When the (001) surface of GeV2O6 [P-1] (ending in O over V) is calculated with r2SCAN, the direction-averaged surface stress (tensile positive) is 0.9 N/m.
We ran r2SCAN on the (001) surface of tetragonal ThPSe [P4/nmm] (Se termination above Th) and found that its direction-averaged surface stress (tensile positive) is 2.2 N/m.
When the (10-11) surface of SrCuP [P63/mmc] (ending in half a plane of Sr over Cu) is calculated with r2SCAN, the direction-averaged surface stress (tensile positive) is 0.1 N/m.
We ran r2SCAN on the (0001) surface of BaRhIrO6 [P312] (ending in half a plane of Ba over 3 O) and found that its direction-averaged surface stress (tensile positive) is -0.4 N/m.
When the (010) surface of orthorhombic La2TiVN5 [Cmc21] (half a layer of N termination above N) is calculated with r2SCAN, the direction-averaged surface stress (tensile positive) is 0.4 N/m.
When the (31-2) surface of monoclinic SbSe2 [C2/m] (Se termination above Se, Se and SbSe) is calculated with r2SCAN+rVV10, the direction-averaged surface stress (tensile positive) is -0.2 N/m.
We ran r2SCAN on the (010) surface of monoclinic Sc5Zr4N10 [C2/m] (Sc5Zr4N10 termination above Sc5Zr4N10) and found that its direction-averaged surface stress (tensile positive) is 2.9 N/m.
We ran r2SCAN on the (001) surface of CoGe [Pnma] (ending in Ge over Co) and found that its direction-averaged surface stress (tensile positive) is 0.5 N/m.
We ran r2SCAN on the (11-21) surface of hexagonal Sc3O [P63/mcm] (half a layer of O termination above Sc) and found that its direction-averaged surface stress (tensile positive) is 0.3 N/m.
We ran r2SCAN on the (010) surface of monoclinic lanthanum(III) tungstate [C2/c] (4 O termination above 2 O) and found that its direction-averaged surface stress (tensile positive) is 0.6 N/m.
We ran r2SCAN on the (110) surface of monoclinic Mg2Ti3O8 [C2/m] (O termination above O and MgTi) and found that its direction-averaged surface stress (tensile positive) is 1.6 N/m.
When the (10-10) surface of hexagonal Y3Rh2AgIn3 [P-62m] (half a layer of YAgIn termination above In) is calculated with r2SCAN, the direction-averaged surface stress (tensile positive) is 1.2 N/m.
We ran r2SCAN on the (100) surface of Heusler Ni2MnSn (half a layer of Ni termination above MnSn) and found that its direction-averaged surface stress (tensile positive) is 0.0 N/m.
When the (101) surface of tetragonal CaAl4 [I4/mmm] (half a layer of Ca termination above Al) is calculated with r2SCAN, the direction-averaged surface stress (tensile positive) is 0.6 N/m.
When the (0001) surface of Tl2TiF6 [P-3m1] (ending in Tl over 3 F) is calculated with r2SCAN, the direction-averaged surface stress (tensile positive) is 0.1 N/m.
We ran r2SCAN on the (110) surface of double perovskite Pb2MgTeO6 [Fm-3m] (2 O termination above Pb2MgTeO2) and found that its direction-averaged surface stress (tensile positive) is 0.9 N/m.
We ran r2SCAN on the (101) surface of tetragonal Ba2YCu3O6 (CuO termination above Ba) and found that its direction-averaged surface stress (tensile positive) is 1.6 N/m.
We ran r2SCAN on the (10-11) surface of hexagonal RhPb [P6/mmm] (half a layer of Rh termination above Pb) and found that its direction-averaged surface stress (tensile positive) is 0.9 N/m.
When the (111) surface of hieratite (KSF) (K termination above 3 F) is calculated with r2SCAN, the direction-averaged surface stress (tensile positive) is 0.3 N/m.
We ran r2SCAN on the (10-10) surface of hexagonal Zr5CuSn3 [P63/mcm] (Sn termination above Zr) and found that its direction-averaged surface stress (tensile positive) is 2.8 N/m.
We ran r2SCAN on the (001) surface of orthorhombic Ta2Ge [Pnma] (Ta termination above Ge) and found that its direction-averaged surface stress (tensile positive) is 1.3 N/m.
When the (111) surface of B2 ScRh [Pm-3m] (half a layer of Rh termination above Sc) is calculated with r2SCAN, the direction-averaged surface stress (tensile positive) is 2.1 N/m.
When the (010) surface of monoclinic Ca3La2Si4 [P21/c] (CaLa termination above Si) is calculated with r2SCAN, the direction-averaged surface stress (tensile positive) is 0.8 N/m.
When the (10-11) surface of C40 TiSi2 [P6222] (ending in half a plane of Si over Si) is calculated with r2SCAN, the direction-averaged surface stress (tensile positive) is 1.4 N/m.
We ran r2SCAN on the (001) surface of monoclinic BiTa3O9 [P21/m] (2 O termination above Bi) and found that its direction-averaged surface stress (tensile positive) is -0.6 N/m.
We ran r2SCAN on the (001) surface of orthorhombic Sr3V2H2O5 [Immm] (O termination above Sr) and found that its direction-averaged surface stress (tensile positive) is 1.7 N/m.
When the (001) surface of orthorhombic Tb2Ni2Zn [Immm] (Tb termination above Ni2Zn) is calculated with r2SCAN, the direction-averaged surface stress (tensile positive) is 2.9 N/m.
When the (010) surface of monoclinic SrCeI4 [C2/c] (2 I termination above Sr) is calculated with r2SCAN, the direction-averaged surface stress (tensile positive) is 0.0 N/m.
When the (112) surface of tetragonal NiIr [I41/amd] (NiIr termination above NiIr) is calculated with r2SCAN, the direction-averaged surface stress (tensile positive) is 3.3 N/m.
We ran r2SCAN+rVV10 on the (100) surface of cubic MgHg3S4 [P-43m] (half a layer of Hg termination above 2 S) and found that its direction-averaged surface stress (tensile positive) is 0.1 N/m.
We ran r2SCAN+rVV10 on the (10-1) surface of monoclinic In3BiTe [P21/m] (In termination above Te) and found that its direction-averaged surface stress (tensile positive) is 0.1 N/m.
We ran r2SCAN on the (130) surface of long-period superstructure epsilon-Cu3Sn (half a layer of Cu2Sn2 termination above Cu3Sn, 4 Cu and Cu2Sn2) and found that its direction-averaged surface stress (tensile positive) is 1.4 N/m.